Simulation summary

AgCuCdSiSe4 (space group No. 82), cadmium-site zinc (Zn_Cd), 1 of 4 replaced / HSE06 / computed widest band gap in the vicinity of the Fermi level: 1.400 eV / computed E_gap (HOMO-LUMO): 1.400 eV
MgRuGa (space group No. 38), (100) facet, 14.7 Å thin film / LDA / work function Φ: 4.36 eV